4H-SiC in P63mc, vacancy of Si next to interstitial O, in its lowest form at each charge | r2SCAN meta-GGA (remark: not checked against measurements) | defect relaxation volume in charge state -1 at EF = E_VBM: 1.5 Å³ | ΔV_rel (q = -1, EF = EC): 1.2 Å³ | strain derivative of the defect formation energy, dE_f/dε, for biaxial tension in the (001) plane, q = -1, EF at the VBM: 96 meV/% | minimum ∂E_form/∂ε over orientations, uniaxial tension along [100] with lateral relaxation, charge state -1, Fermi level at Ev: -22 meV/% | maximum strain derivative of the defect formation energy over orientations, uniaxial tension along [100], charge state -1, Fermi level at the VBM: 160 meV/%
Si(111) surface with each topmost Si atom bonded to one H atom, etch step (*Si)3Si(NH2) + HCl(g) → (*Si)2SiCl(NH2) + *SiH (HCl breaking the Si-Si back bond), 1.15 nm² supercell | transition-state theory on rev-vdW-DF2//r2SCAN+rVV10 (remark: r2SCAN+rVV10 missed its lab check on barriers; a lower path may exist) | log10 of the reaction rate per free site in s⁻¹ from the gas phase at 1 Torr and 25 °C: -17.4 | log10 of the reaction rate per free site in s⁻¹ from the gas phase at 1 Torr and 250 °C: -8.9 | log10 of the reaction rate per free site in s⁻¹ from the gas phase at 1 Torr and 600 °C: -4.3 | log10(k/s⁻¹) for barrier crossing from the adsorbed state at 25 °C: -12.7 | log10(k/s⁻¹) for barrier crossing from the adsorbed state at 250 °C: -1.8 | log10(k/s⁻¹) for barrier crossing from the adsorbed state at 600 °C: 4.0
low-cristobalite SiO2(101) with 4.9 single silanol groups per square nanometre, reaction O-SiH(NMe2)2* + H2O → O-SiH(NMe2)(OH)* + HNMe2 (co-reactant's ligand exchange; following O-H* + SiH(NMe2)3 → O-SiH(NMe2)2* + HNMe2; the grafted Si is bonded to one O of the surface), surface cell area 1.63 nm² | HSE06-D3(BJ)//r2SCAN+rVV10 (remark: not checked against measurements) | reactant adsorption energy (negative if bound): -0.74 eV | ΔE_rxn from the separated reactants to the separated products, at the most favourable site found: -0.47 eV
MoOCl4 adsorbed on bare Cu2O(111), coverage 0.81 per nm², reacted: split into MoOCl3 (on Cu and O) and Cl (on Cu), 1 Mo-Cl bond opened | HSE06-D3//r2SCAN+rVV10 (remark: not checked against measurements; the surface is metastable, as it has a lower form; other products may be lower) | reactive adsorption energy relative to the gas-phase molecule (negative = exothermic): -5.05 eV
dissociative electron capture by gaseous SeHF to give SeF + H⁻ | CCSD(T)//ωB97X-D3(BJ) (remark: not checked against measurements) | Eth (thermochemical, 0 K): 2.35 eV
amorphous oxide of In and Zn in the atomic ratio 2:1, O atom (bonded to 2 In and 2 Zn; 3.97 Å from the defect) at interstitial H (charge -1; as H on metal; nearest metals Zn at 1.6 Å, In at 2.1 Å, In at 3.1 Å, In at 3.6 Å and Zn at 3.6 Å) | HSE06 on r2SCAN geometries (remark: such values missed their lab check; a learned potential made the glass; usually not the lowest form at this charge) | electric quadrupole coupling constant C_Q of the O-17 nucleus: 2.86 MHz
reaction cyclo[CH2CH2CH2CH2CH]* → cyclo[CH2CH2CH2CHCH]* + H* on Ni/Si-terminated NiSi(010) (axes b < a < c) | rev-vdW-DF2 | d(C–H) at the transition state for the bond being cleaved: 1.95 Å | imaginary frequency of the transition state (magnitude, rigid slab): 234 cm-1 | net Bader charge of the adsorbate at the transition state: -0.68 e | change in forward activation energy on including zero-point energy: -0.16 eV
Si substituting for Ti at the coincidence interface of C54 TiSi2(001) with bcc Ta(110), one antisite atom per 1.18 nm², matched at 6:15 surface cells, rotated by 10.7°, Ta strained by 1.6% and 0.2%, with a the shortest axis and c the longest | r2SCAN meta-GGA (remark: not checked against measurements; an idealized interface, with no sites tried inside the Ta; the conductor would break within itself first) | E_seg,FS (antisite, bulk TiSi2 substitutional site to TiSi2 fracture surface, negative if bound): -3.62 eV
AlCl3 on Ge(110) whose top Ge atoms each carry one H, 0.74 intact molecules per nm² | rev-vdW-DF2//r2SCAN+rVV10 (remark: not checked against measurements; counts from the monomer, though the vapour can be largely dimers) | adsorption energy (negative if bound): -0.72 eV
bare amorphous InGaZnO4 substrate, Cl atom (bonded to 2 Zn of the surface) of reacted HCl (split into Cl (on Zn) and H (on O)), at a coverage of 0.86/nm² | r2SCAN ΔSCF on r2SCAN+rVV10 geometries (remark: its lab check passed, but had no case like this; one small patch, and a learned potential made the glass; other products may be lower) | EB(Cl 2p3/2) (adsorbate-free surface E_vac = 0, calibrated to one experimental line): 204.56 eV
amorphous HfO2 with 6.7 OH groups/nm², C atom (bonded to 3 H and N; one of 2 alike) of intact adsorbed 1,3-dimethylimidazol-2-ylidene, at a coverage of 0.84/nm² | PBEsol ΔSCF on r2SCAN+rVV10 geometries (remark: not checked against measurements; one small patch, and a learned potential made the glass) | core-level C 1s binding-energy shift (relative to C bonded to 3 H and N in gaseous IMe): -0.87 eV
Al2Ti in No. 65, ideal stoichiometry, b axis longer than a axis | r2SCAN + transition-state theory with r2SCAN vibrations (remark: this method missed its lab check on diffusion in compounds; uses lower magnetic states in which it wasn't relaxed; a lower path may exist) | activation energy for net-transport (not tracer) diffusion of Ti along the a axis at 300 °C: 3.81 eV | log10 of the mass-transport (non-tracer) diffusion coefficient of Ti along the a axis in cm²/s at 100 °C: -52.1 | log10 of the mass-transport (non-tracer) diffusion coefficient of Ti along the a axis in cm²/s at 300 °C: -34.2 | log10 of the mass-transport (non-tracer) diffusion coefficient of Ti along the a axis in cm²/s at 400 °C: -29.2 | frequency factor D0 for net Ti transport along a (not the tracer value): 0.2 cm²/s | activation volume of the non-tracer, net-transport diffusivity of Ti in the [100] direction: 1.14 atomic volumes
CH3CNHCH3* dissociation to CH3CNHCH2* + H* on Ni-terminated δ-Ni2Si(100) (cell axes ordered b < a < c) | optB88-vdW//rev-vdW-DF2 (remark: the same calculation in rev-vdW-DF2 missed its lab check) | barrier height from the adsorbed reactant to the transition state: 0.81 eV
gas-phase conversion of AlCl3 to Al(CH3O)Cl2 via protonolysis by CH3OH with release of HCl | ωB97X-D3(BJ) | S(products) − S(reactants) at 298 K and 1 bar: -1.7 J/(mol K) | ΔZPVE from reactants to products: -9.8 kJ/mol
NO bound to hydroxylated α-Al2O3(0001), areal density of bridging OH 15.3/nm², 0.73 intact molecules per nm² | r2SCAN+rVV10 | slab deformation energy: 0.01 eV | E(adsorbate in adsorbed geometry) − E(relaxed free adsorbate): 0.00 eV | interaction energy (E_int) of the distorted fragments, adsorbate and surface: -0.31 eV | non-local dispersion part of the adsorption energy: -0.11 eV | change in zero-point vibrational energy on adsorption: 0.03 eV | highest-frequency harmonic mode of the adsorbate: 1885 cm-1
lone Rh adatom at a step of Cu(100) whose edge runs along a close-packed row | transition-state theory on r2SCAN+rVV10 (remark: this method missed its lab check on barriers; the adatom is metastable, as it's lower once it enters or rearranges the surface) | k_edge per path for hopping along the step foot (T = 25 °C): 17000 s⁻¹ | k_edge per path for hopping along the step foot (T = 100 °C): 810000 s⁻¹ | k_edge per path for hopping along the step foot (T = 250 °C): 6.4e+07 s⁻¹ | k_edge per path for hopping along the step foot (T = 400 °C): 7.3e+08 s⁻¹
amorphous InGaZnO_x (In/Ga/Zn molar ratio 3/1/2), O atom (bonded to 1 In, 1 Ga and 1 Zn; 3.66 Å from the defect) at interstitial H (charge -1; as H on metal; nearest metals Zn at 1.6 Å, In at 2.1 Å, Zn at 2.6 Å, Zn at 2.7 Å and Zn at 3.1 Å) | r2SCAN meta-GGA (remark: such values missed their lab check; a learned potential made the glass; usually not the lowest form at this charge) | electric quadrupole coupling constant C_Q of the O-17 nucleus: 5.28 MHz | EFG tensor asymmetry: 0.65
gas-phase reaction Hf(MeCp)2(CH3)2 + SiH3NHSiH3 → Hf(N(SiH3)2)(MeCp)2(CH3) + CH4, second reactant: a molecular model of an imide bridge; surface modeled: silicon nitride | transition-state theory with Eckart tunneling on ωB97M-V//ωB97X-D3(BJ) (remark: not checked against measurements) | log10 k at 100 °C (high-pressure limit, k in cm³ molecule⁻¹ s⁻¹): -25.9 | log10 k at 200 °C (high-pressure limit, k in cm³ molecule⁻¹ s⁻¹): -24.2 | log10 k at 300 °C (high-pressure limit, k in cm³ molecule⁻¹ s⁻¹): -23.0 | log10 k at 400 °C (high-pressure limit, k in cm³ molecule⁻¹ s⁻¹): -22.1
the aqueous cleavage of the Si-O bond of Si(CH3)3-OSiH3 (a cluster model of a low-k organosilicate) by HF with H3O⁺, 3 further explicit waters, etchant at 1 mol/L, its parts already together, direct path with no adduct | LC-ωPBE-D3(BJ)/SMD//B3LYP-D4 (remark: this method missed its lab check; the change with temperature is unreliable) | log₁₀(k_TST/s⁻¹) per bond (80 °C, [preassociated etchant] = 1 M): -1.0
TiC in Fm-3m, Zn migration by the vacancy mechanism, on C's site, paired with a vacancy of C | r2SCAN meta-GGA | Zn magnetic moment in the lowest-energy configuration: 0.0 Bohr magnetons | defect relaxation volume in the ground state: 11.8 Å³ | minimum Zn-Ti distance in the ground state: 2.38 Å | minimum Zn-C distance in the ground state: 3.04 Å
unsupported (001) nanosheet comprising 6 cationic layers of orthorhombic Pca21-Hf0.5Zr0.5O2, polar c axis, alternating Hf and Zr planes, 1×2 supercell, 2 OH⁻ adsorbed on the positive surface and 2 H⁺ on the negative surface per 53 Å² cell | r2SCAN+rVV10 (remark: not checked against measurements) | layer-resolved ECoN, cation layer 1 from the positive (P+) polar surface: 5.5 | layer-resolved ECoN, cation layer 2 from the positive (P+) polar surface: 6.8 | layer-resolved ECoN, cation layer 3 from the positive (P+) polar surface: 6.7 | layer-resolved ECoN, cation layer 4 from the positive (P+) polar surface: 6.7 | layer-resolved ECoN, cation layer 5 from the positive (P+) polar surface: 6.6 | layer-resolved ECoN, cation layer 6 from the positive (P+) polar surface: 5.4
reaction MoOF4(g) + 2 H2O(g) → Mo(s) + 3/2 O2(g) + 4 HF(g) | optB88-vdW//rev-vdW-DF2 (remark: this method missed its lab check, putting depositions too far uphill) | electronic energy of reaction: 8.80 eV | Gibbs reaction energy at 200 °C, all gases at 1 bar each: 7.08 eV | Gibbs reaction energy at 300 °C, all gases at 1 bar each: 6.75 eV | Gibbs reaction energy at 400 °C, all gases at 1 bar each: 6.42 eV
(111)Ge/GeO2 structure, Ge atom (bonded to 4 O at 1.72 to 1.74 Å; 3.6 Å into the amorphous GeO2 from the interface) in a stack | r2SCAN ΔSCF on HSE06 geometries (remark: atoms' shifts narrowly missed their lab check; one small model of the interface; includes this model's interface dipole) | core-level shift (CLS) of Ge 2p from its mean binding energy at interior sites of the germanium layer: 2.09 eV
GaN(10-10) with one NH2 on each surface Ga atom and one H on each surface N atom, Cl atom (in Cl3Hf; bonded to Hf; accepting an H bond from N; one of 3 alike) of the adsorbed product of the step N-H* + HfCl4 → N-HfCl3* + HCl, at a coverage of 1.01/nm² | PBEsol ΔSCF on r2SCAN+rVV10 geometries (remark: its lab check passed, but had no case like this; the product may have lower forms) | EB(Cl 2p3/2) (adsorbate-free surface E_vac = 0, calibrated to one experimental line): 202.75 eV